According to r2SCAN, a free-standing 1.84 nm thick (111) film of CoSi2 (Fm-3m) (18 atomic layers, both faces Si-terminated and cut 0.77 Å above the next Co layer, with 8.2 H atoms/nm² adsorbed in an ordered layer on the top face, 300 K, current along [10-1], by projection on atomic spheres) has a share of the ballistic conductance (on the adsorbed H) of 0.1 %, a share of the ballistic conductance (layer 1 from the top, Si) of 1.4 %, a share of the ballistic conductance (layer 2 from the top, Co) of 6.7 %, a share of the ballistic conductance (layer 3 from the top, Si) of 1.0 %, a share of the ballistic conductance (layer 4 from the top, Si) of 1.4 % and a share of the ballistic conductance (layer 5 from the top, Co) of 9.6 %.